Computed values

crystal, space group, case, theory, N(E) within ~0.4 eV of E_F [states/eV per atom]
Mg3Ir2ZnSi2, "P3m1, #156", "neutral Mg antisite on the Ir site (site 2 of 2), periodic cell with 32 atoms", r²SCAN+SOC, 0.185